Simulation summary

Q: What does GGA-PBEsol give for the band of the C-C stretch of CH bonded to two C and Hf (2 modes per cell) at the reacting site after the step O-H* + (O)2Hf(C5H5)(NMe2)* → (O)3Hf(C5H5)* + HNMe2 (earlier: HfCp(NMe2)3 binds at O-H and loses NMe2 as HNMe2, then the grafted group loses NMe2 as HNMe2 to another O-H) on amorphous SiO2 with a surface OH density of 4.1 nm⁻² (computational cell 1.5 nm² in area) (remark: not checked against measurements; one small patch, and a learned potential made the glass; the product may have lower forms; rough, from few k-points)?
A: The total in-plane IR intensity per cell (both components added) is 0.4 km/mol.

Task: estimate the GGA-PBEsol result for the band of the antisymmetric C-H stretch of CH3 bonded to N (the higher in wavenumber of 2 such; 3 modes per cell) at the reacting site after the step N-H* + Hf(NEtMe)4 → N-Hf(NEtMe)3* + HNEtMe on NH2/H-terminated Si(100)-(2×1) (one of each per dimer, all NH2 on the same side of the dimer row) (computational cell 1.2 nm² in area) (remark: not checked against measurements; the product may have lower forms; rough, from few k-points).
Answer: total in-plane IR intensity per cell (both components added) 91 km/mol